When S-site Po (PoS) in tetragonal In2S2Se (I4_1md) (1 in every 16 substituted) is calculated with HSE, the lattice parameter a is 7.471 Å, the cell length c is 11.59 Å, the mean dopant-site bond length (CN = 3) is 2.883 Å and the relative change in volume per atom is 1.913 %.